{"compound": "amorphous InGaZnO4", "system": "Zn atom (bonded to 4 O; 3.09 Å from the defect) at interstitial H (charge -1; as a hydroxyl; nearest metals Ga at 2.4 Å, Ga at 2.4 Å, Zn at 2.6 Å, Zn at 3.1 Å and Zn at 3.1 Å)", "method": "r2SCAN", "remark": "such values missed their lab check; a learned potential made the glass; metals trap two of the electrons, and in HSE06 such forms are almost never as stable as charge +1; includes a lasting rearrangement of the glass", "⁶⁷Zn quadrupole coupling C_Q (eQV_zz/h) [MHz]": -8.6, "electric-field-gradient (EFG) asymmetry η": 0.23}